{"formula": "reconstructed, initially clean β-Ga2O3(010) surface with 10.2 adsorbed H atoms per nm²", "case": "surface unit cell of 1.37 nm²", "xc": "r2SCAN+rVV10", "remark": "a rebuilt layer, which a real surface needn't reach; from a provisional projection", "baseline mean ICOHP per surviving O–Ga back bond, prior to modification, surface O that goes on to bond 1 added H [eV]": -5.88, "bond-averaged ICOHP for intact back bonds from surface O with 1 added H to neighboring Ga, after modification [eV]": -4.78}